First-principles data

hydrogen-passivated (2×1) reconstruction of the silicon (001) surface, outside the reaction site, reaction SiH2* → Si* + H2(g) (elimination from an adsorbed fragment; the group's H leaves with one of its own H atoms) bridging the two atoms of one dimer (Si and Si), in-plane supercell area 2.36 nm² / transition-state theory on HSE06-D3(BJ)//r²SCAN+rVV10 (remark: not checked against measurements; a higher saddle may lie on the way) / log10 of the rate constant of crossing the barrier in s⁻¹ (400 °C) 0.2 / log10 of the rate constant of crossing the barrier in s⁻¹ (600 °C) 3.4 / log10 of the rate constant of crossing the barrier in s⁻¹ (800 °C) 5.4 / log10 of the rate constant of crossing the barrier in s⁻¹ (1000 °C) 6.8
amorphous InGaZnO4 of low density (4.75 g/cm³), O atom (bonded to 1 Ga and 2 Zn; 3.62 Å from the defect) at an O vacancy (charge +2; the missing O was bonded to 2 Ga and 1 Zn; nearest metals Ga at 2.5 Å, Ga at 2.9 Å, Zn at 3.0 Å, Ga at 3.6 Å and In at 3.8 Å) / LAK on r²SCAN geometries (remark: such values missed their lab check; a learned potential made the glass) / quadrupole coupling C_Q of ¹⁷O 4.67 MHz
beta-trisilicon tetranitride, C_Si defect, charge +1, spin 1/2, about Cs symmetry, nucleus: Si with 4 N at 1.73 Å, 1.73 Å from the atom with the most spin / PBEsol on HSE06 geometries / net spin on the atom (in its Voronoi cell) 0.008 electrons
orthorhombic ScPdZn in Cmcm, no. 63, relaxed using the r2SCAN functional, a the shortest axis and b the longest / PBEsol + Boltzmann transport with a constant relaxation time (remark: the same calculation in r2SCAN missed its lab check on Hall coefficients for a constant mean free path; the mean Hall coefficient's sign depends on the scattering that is assumed) / ordinary weak-field Hall coefficient at 295 K (negative if electron-like) (field along a) -0.374 ×10⁻¹⁰ m³/C / ordinary weak-field Hall coefficient at 295 K (negative if electron-like) (field along b) -0.138 ×10⁻¹⁰ m³/C / ordinary weak-field Hall coefficient at 295 K (negative if electron-like) (field along c) -0.611 ×10⁻¹⁰ m³/C / ordinary weak-field Hall coefficient at 295 K (negative if electron-like) (averaged over directions) -0.374 ×10⁻¹⁰ m³/C
gas-phase reaction La(vinyl)Cl2 → LaCl2 + vinyl / a collision-limit estimate on PBE0-D3(BJ) (remark: not checked against measurements) / log10 of an upper bound on the high-pressure rate constant in s⁻¹ (200 °C) -17.6 / log10 of an upper bound on the high-pressure rate constant in s⁻¹ (300 °C) -11.3 / log10 of an upper bound on the high-pressure rate constant in s⁻¹ (400 °C) -6.8
cubic copper in Fm-3m, no. 225, (111) cleavage with Al replacing Cu atoms at the fracture plane, Al areal density 4.52 nm⁻², i.e. 1 per 4 in-plane primitive cells, uncharged cell, interlayer spacing 2.06 Å at the cut / r2SCAN / rigid separation energy (at a rigid opening of 0.25 Å) 0.284 J/m² / rigid separation energy (at a rigid opening of 0.45 Å) 0.696 J/m² / rigid separation energy (at a rigid opening of 0.65 Å) 1.123 J/m² / rigid separation energy (at a rigid opening of 0.9 Å) 1.594 J/m² / rigid separation energy (at a rigid opening of 1.4 Å) 2.256 J/m² / rigid separation energy (at a rigid opening of 2.2 Å) 2.759 J/m²
the reaction BH* → B* + H* on Mo(110) precovered with 8.9 Cl per nm², 1.12 nm² cell / optB88-vdW//rev-vdW-DF2 (remark: the same calculation in rev-vdW-DF2 missed its lab check on clean surfaces' barriers; the barrier may be too high, as the path starts above the reactants' lowest state; the layer rearranges into a higher form than its reference, and a lower one may exist) / activation barrier from the adsorbed reactant 1.11 eV / energy of the transition state less that on the clean surface, both relative to the gas 1.33 eV
Ru(0001) with one hcp-bound O atom per four top-layer Ru atoms (2×2 periodicity), O atom (in O2; bonded to O, and to Ru of the surface) of reacted O3 (split into O (on Ru) and O2 (on Ru)), θ = 0.99 nm⁻² / RPBE ΔSCF on r²SCAN+rVV10 geometries (remark: not checked against measurements; other products may be lower) / core-level O 1s binding-energy shift (relative to O bonded to O in gaseous O3, after adding the adsorbate-free surface's work function) -6.09 eV
missing oxygen atom in amorphous Ga-Zn oxide with an Ga-to-Zn atomic ratio of 1:1, realization no. 4 of the 162-atom cell / DD-PBE0 + transition-state theory with r²SCAN prefactors (remark: a learned potential made the glass; not checked against measurements; corrected for the glass's own relaxation) / log10 of the defect's diffusivity in cm²/s (at 100 °C, Fermi level at the conduction band minimum, with trapping at charge 0) -44.1 / log10 of the defect's diffusivity in cm²/s (at 200 °C, Fermi level at the conduction band minimum, with trapping at charge 0) -34.8 / log10 of the defect's diffusivity in cm²/s (at 300 °C, Fermi level at the conduction band minimum, with trapping at charge 0) -28.7 / log10 of the defect's diffusivity in cm²/s (at 400 °C, Fermi level at the conduction band minimum, with trapping at charge 0) -24.5
K_i in amorphous Nb2O5, midgap Fermi level / r2SCAN (remark: not checked against measurements; a learned potential made the glass) / most stable charge state 1 e
gas-phase reaction InMe2(iPr) → InHMe2 + propene / r²SCAN-D4//PBE0-D3(BJ) (remark: not checked against measurements) / reaction enthalpy at 298 K 81.4 kJ/mol
ion-pair production in the gas phase (e + BClI2 → BI2⁺ + Cl⁻ + e) / ωB97M-V//ωB97X-D3(BJ) (remark: not checked against measurements) / thermochemical threshold energy at 0 K 8.21 eV